[PBEsol] ordered Mg0.5Cd0.5O (space group No. 115): density = 5.027 g cm⁻³, average distance from each atom to its closest neighbor = 2.038 angstrom, cell length a = 3.383 angstrom, unit-cell edge length c = 4.870 angstrom, mean separation ⟨d⟩ between magnesium and its 4 closest neighbors = 1.986 angstrom
[PET-OMAD-S (machine-learned potential)] TiMo2RuCN (space group No. 44), (1,1) superlattice: atomic volume = 11.8 Å³ per atom
[PBEsol] Sr6SnGeO2 (space group No. 51), (2,2) superlattice: density = 4.844 g cm⁻³, average distance from each atom to its closest neighbor = 2.722 angstrom, cell length a = 7.137 angstrom, cell parameter along the b axis = 5.047 angstrom, unit-cell edge length c = 14.26 angstrom, mean separation ⟨d⟩ between tin and its 12 closest neighbors = 3.587 angstrom
[PBE] PtS2, sheet, two layers, turned 180°, S over a deeper S (remark: doubtful): CBM depth below vacuum = 4.67 eV
[r²SCAN] lead hafnium titanium nitride (Pb2HfTiN4) (space group No. 26), (2,2) superlattice: average electron effective mass = 0.51 mₑ
[PET-OMAD-S (machine-learned potential)] Ga2AsP (space group P-4m2), 2 + 2 superlattice: atomic volume = 21.4 Å³ per atom
[PBE] SiGeTeS3 (space group No. 1), (1,1) superlattice (remark: doubtful): directionally averaged hole effective mass (harmonic mean) = 1.170 mₑ
[PBEsol] ordered CoS0.5Se0.5 (space group No. 187): ΔEf = -0.28 eV atom⁻¹
[PBE] intermetallic Ti2TaNbRu4 (space group No. 123), (1,1) superlattice: DOS within ~0.4 eV of EF = 0.736 states/eV per atom
[PET-OMat-S (machine-learned potential)] Cd4TeSSe2 (space group No. 156), (3,3) superlattice: ΔEf = -0.57 eV atom⁻¹
[LDA] molybdenum disulfide, 2D sheet, two stacked monolayers, same orientation, sulfur over hollow sites (remark: doubtful): ionization potential = 5.57 eV
[PET-OMAD-S (machine-learned potential)] lutetium gold tin germanide (Lu2Au2SnGe) (space group No. 156), (1,1) superlattice: ΔEf = -0.77 eV atom⁻¹
[LDA] TaSnSe2S2 (space group No. 10), (2,2) superlattice: DOS within ~0.4 eV of EF = 0.334 states/eV per atom
[HSE06@PBE] BeSiCS, sheet, two layers, parallel, S over Be: calculated band gap = 0.99 eV
[rev-vdW-DF2] PtTe, sheet, two layers, turned 180°, Te over Pt: DOS within ~0.2 eV of EF = 0.519 states/eV per atom, interlayer binding energy of the bilayer = 0.527 J/m²
[PBE] copper (space group No. 225): DOS within ~0.4 eV of EF = 0.303 states/eV per atom, direction-averaged Drude plasma frequency = 8.931 eV, ρ × λ (directional average) = 6.771 10⁻¹⁶ Ω m² [lab value: plasma energy = 8.88 eV (Drude fit to measured dielectric function)]
[PBE] intermetallic MgInNb6 (space group No. 115), (2,2) superlattice: calculated band gap = 0.00 eV
[PET-OMAD-S (machine-learned potential)] SnPbSi2Ge4 (space group No. 156), (1,1) superlattice: ΔEf = 0.17 eV atom⁻¹
[PBEsol] Pb2Si2CGe3 (space group No. 25): DOS within ~0.4 eV of EF = 0.301 states/eV per atom
[PBE] ZrTiSi2N4O2 (space group P1), 1 + 1 superlattice: atomic volume = 14.8 Å³ per atom
[rev-vdW-DF2] iron(II) bromide, 2D sheet, parallel bilayer, Br-on-Br stacking: DOS within ~0.2 eV of EF = 0.948 states/eV per atom, DOS spin polarization near EF = -100 %, largest atomic spin magnetic moment = 3.451 μB, interlayer binding energy of the bilayer = 0.163 J/m²
[MACE-MPA-0 (machine-learned potential)] titanium diselenide, 2D sheet (remark: doubtful: it includes the strain energy of another functional's geometry): ΔEf = -1.10 eV atom⁻¹
[PBEsol] intermetallic YAuZn (space group No. 107): density = 9.864 g cm⁻³, average distance from each atom to its closest neighbor = 2.880 angstrom, cell length a = 3.567 angstrom, unit-cell edge length c = 9.293 angstrom, mean separation ⟨d⟩ between gold and its 14 closest neighbors = 3.145 angstrom
[PET-OMat-S+D3(BJ) (machine-learned potential)] Zn2PBr, 2D sheet: ΔEf = -0.36 eV atom⁻¹